First-principles data

- Ni4RhFe (Amm2, orthorhombic), biaxial ε∥ = -1%, (001) plane: PET-OMat-S (machine-learned potential) volume 11.4 A^3/atom